C-type scandium sesquioxide, Va_Sc-mediated Zr_Sc diffusion, path: the lowest for long-range travel, charge -2 by HSE06 hybrid DFT (remark: a rival form or path lies close; not checked against measurements) → lowest eigenvalue of the saddle-point elastic dipole tensor relative to the orientation-averaged ground state (positive for lattice expansion) -16.8 eV, second-largest eigenvalue of the migration dipole tensor P_sad − ⟨P_gs⟩, ground state averaged over its orientations, positive sign for dilation 0.0 eV, largest principal value of the saddle-point elastic dipole tensor relative to the orientationally averaged ground-state dipole tensor (positive for lattice expansion) 5.0 eV
wurtzite BeO (space group P63mc), Ti migration by the vacancy mechanism, path: the lowest for long-range travel within one plane, on Be's site, paired with a vacancy of Be, charge 0 by DFT (PBEsol) (remark: a rival form or path lies close; not checked against measurements) → lowest eigenvalue of the saddle-point elastic dipole tensor relative to the orientation-averaged ground state (positive for lattice expansion) -6.0 eV, second-largest eigenvalue of the migration dipole tensor P_sad − ⟨P_gs⟩, ground state averaged over its orientations, positive sign for dilation 3.6 eV, largest principal value of the saddle-point elastic dipole tensor relative to the orientationally averaged ground-state dipole tensor (positive for lattice expansion) 17.1 eV
3C-SiC (space group F-43m), Te migration by the vacancy mechanism, path: the lowest for long-range travel, on Si's site, paired with a vacancy of Si, charge 0 by DFT (PBEsol) (remark: depends on the cell's size; not checked against measurements) → lowest eigenvalue of the saddle-point elastic dipole tensor relative to the orientation-averaged ground state (positive for lattice expansion) 2.7 eV, second-largest eigenvalue of the migration dipole tensor P_sad − ⟨P_gs⟩, ground state averaged over its orientations, positive sign for dilation 19.4 eV, largest principal value of the saddle-point elastic dipole tensor relative to the orientationally averaged ground-state dipole tensor (positive for lattice expansion) 28.1 eV
zinc-blende indium monophosphide, Ar_i diffusion, path: the lowest for long-range travel, charge 0 by r2SCAN meta-GGA (remark: a rival form or path lies close; this method missed its lab check) → lowest eigenvalue of the saddle-point elastic dipole tensor relative to the orientation-averaged ground state (positive for lattice expansion) -1.5 eV, second-largest eigenvalue of the migration dipole tensor P_sad − ⟨P_gs⟩, ground state averaged over its orientations, positive sign for dilation -0.8 eV, largest principal value of the saddle-point elastic dipole tensor relative to the orientationally averaged ground-state dipole tensor (positive for lattice expansion) 9.1 eV